{"formula": "hexagonal Hg2Ti", "sg": "#191", "xc": "r2SCAN+rVV10", "calculated band-gap energy [eV]": 0.00}
{"formula": "TaV2Re2", "sg": "I4/mmm", "case": "no spin", "xc": "r2SCAN", "calculated band-gap energy [eV]": 0.00}
{"formula": "rhombohedral Cd3Cu9S13Sb3Sn", "sg": "#146", "xc": "HSE06", "calculated band-gap energy [eV]": 2.05}
{"formula": "Sc4Ir8Al3Si", "sg": "Pm-3m", "xc": "r2SCAN", "calculated band-gap energy [eV]": 0.00}